Within PBE linear response, Monte Carlo, alpha-MnSe (space group Fm-3m) (transition: Néel) is found to have a linear-response Néel temperature T$_N$ of 172 K. Measurements on it find a Néel temperature of 150 K (NaCl type, electrical measurements). Cs$_2$F$_6$HgPd (space group Fm-3m) (transition: Néel) was studied in r²SCAN linear response, Monte Carlo, where its linear-response Néel temperature T$_N$ equals 57 K. Within r²SCAN linear response, Monte Carlo, AsRhV (space group Pnma) is found to have a linear-response Néel temperature T$_N$ of 618 K. Within r²SCAN linear response, Monte Carlo, Br$_3$CoTl (space group R-3c) (transition: Néel) is found to have a linear-response Néel temperature T$_N$ of 286 K.